First-principles data

## FePd3Al4 (P4/mmm)
DFT-HSE06 results
density of states within about 0.2 eV of the Fermi level: 0.252 states/eV per atom
shear modulus (Hill average): 85.11 GPa
Young's modulus (Hill average): 219.5 GPa
elastic constant C11: 271.2 GPa
elastic constant C12: 115.8 GPa
elastic constant C13: 136.3 GPa

## hexagonal Zn3Mg (P63/mmc), cell parameters taken from Zn3Al
r2SCAN+SOC results
density of states within about 0.2 eV of the Fermi level: 0.282 states/eV per atom

## rhombohedral Sr2PtAl (R3m), +1% uniaxial strain parallel to [11-20]
DFT-HSE06 results
density of states within about 0.2 eV of the Fermi level: 0.669 states/eV per atom
mean Fermi velocity: 5.275 10⁵ m/s
energy relative to the unstrained cell: 0.562 meV/atom
uniaxial stress, positive in tension: 0.427 GPa

## tetragonal Ta2Si (I4/mcm), +2.4% biaxial strain parallel to (110), zero out-of-plane strain
WC results
density of states within about 0.2 eV of the Fermi level: 0.577 states/eV per atom

## monoclinic Ca6Al2C (C2/m)
r2SCAN-L results
density of states within about 0.2 eV of the Fermi level: 1.192 states/eV per atom

## tetragonal Au4Li (I4/mmm), cell parameters taken from Au4Cu
DFT (LDA) results
density of states within about 0.2 eV of the Fermi level: 0.314 states/eV per atom

## V4InGaC2 (P-6m2)
WC results
density of states within about 0.2 eV of the Fermi level: 0.592 states/eV per atom

## Mn2CoIn (F-43m)
r2SCAN+rVV10 results
remark: not the ground state
density of states within about 0.2 eV of the Fermi level: 0.724 states/eV per atom
mean Fermi velocity: 3.286 10⁵ m/s
spin polarisation near the Fermi level: -44.73 %
largest spin moment on one atom: 3.776 μB

## tetragonal YScCuAg (P4mm)
DFT-HSE06 results
density of states within about 0.2 eV of the Fermi level: 0.525 states/eV per atom
mean Fermi velocity: 5.022 10⁵ m/s

## tetragonal BaRhCoP2 (I-4m2), cell parameters taken from BaRhCoAs2
TASK results
density of states within about 0.2 eV of the Fermi level: 0.454 states/eV per atom
spin polarisation near the Fermi level: 41.15 %
largest spin moment on one atom: 1.131 μB

## A15 W
optB88-vdW results
density of states within about 0.2 eV of the Fermi level: 0.318 states/eV per atom

## orthorhombic La2ZnSi (Pmc21)
HSEsol+SOC results
density of states within about 0.2 eV of the Fermi level: 0.848 states/eV per atom